Within transition-state theory on rev-vdW-DF2//r2SCAN+rVV10, the reaction O-H* + SiH2I2 → O-SiH2I* + HI at a full inhibitor layer of (dimethylamino)trimethylsilane (bound by SiMe3(NMe2) + H* → SiC3H9* + C2H7N; 2.8 per nm²), less one molecule per cell, on non-crystalline SiO2 with 4.1 surface OH groups per square nanometer (1.45 nm² cell, gas at 10 Pa) (remark: not checked against measurements; from a constrained structure, not a true saddle; one patch of a glass that a learned potential made; the slab has a lower form; with estimated vibrations) is found to have a log10 of the net rate per site in s⁻¹, ignoring competing reactions (250 °C) of -6.3, a log10 of the net rate per site in s⁻¹, ignoring competing reactions (400 °C) of -5.1 and a log10 of the net rate per site in s⁻¹, ignoring competing reactions (550 °C) of -4.3.
The reaction [C4H10O3Si]H* + HfCl4 → [C4H10O3Si]HfCl3* + HCl at a full inhibitor layer of butyltrihydroxysilane (bound by Si(nBu)(OH)3 + OH* → SiC4H11O3* + H2O; 4.2 per nm²), less one molecule per cell, on non-crystalline HfO2 with 6.7 surface OH groups per square nanometer (1.19 nm² cell, gas at 10 Pa) was studied in transition-state theory on ωB97M-V//r2SCAN+rVV10 (remark: not checked against measurements; an unconfirmed saddle; one patch of a glass that a learned potential made; the reference layer relaxed to a lower form; with estimated vibrations), where its log10 of the net rate per site in s⁻¹, ignoring competing reactions (150 °C) equals -4.4, its log10 of the net rate per site in s⁻¹, ignoring competing reactions (250 °C) equals -1.1 and its log10 of the net rate per site in s⁻¹, ignoring competing reactions (350 °C) equals 1.2.
Within transition-state theory on r2SCAN+rVV10, the reaction [C6H6N]* + NiCp2 → C5H5* + [C6H6N]Ni(C5H5) (NiCp2 = bis(cyclopentadienyl)nickel) at a full inhibitor layer of aniline (bound by aniline → C6H6N* + ½ H2; 4.5 per nm²) on bare TiN(100) (1.78 nm² cell, gas at 10 Pa) (remark: not checked against measurements; a structure isn't fully relaxed; from a constrained structure, not a true saddle; its electronic state is in doubt; the final products' energy is unknown; with estimated vibrations) is found to have a log10 of the net rate per site in s⁻¹, ignoring competing reactions (150 °C) of -46.2, a log10 of the net rate per site in s⁻¹, ignoring competing reactions (250 °C) of -37.4 and a log10 of the net rate per site in s⁻¹, ignoring competing reactions (350 °C) of -31.3.
The reaction SiH3(NiPr2) → SiH3* + NiPr2* (SiH3(NiPr2) = (diisopropylamino)silane) at a full inhibitor layer of aniline (bound by aniline → C6H6N* + ½ H2; 2.7 per nm²) on bare W(110) slab (1.48 nm² cell, gas at 10 Pa) was studied in transition-state theory on rev-vdW-DF2//r2SCAN+rVV10 (remark: not checked against measurements; from a constrained structure, not a true saddle; other bonds change too; the inhibitors move aside, over an unknown barrier; the product can fall back, so it assumes a further step that takes 1 s; with estimated vibrations), where its log10 of the net rate per site in s⁻¹, ignoring competing reactions (150 °C) equals -26.7, its log10 of the net rate per site in s⁻¹, ignoring competing reactions (250 °C) equals -22.1 and its log10 of the net rate per site in s⁻¹, ignoring competing reactions (350 °C) equals -20.7.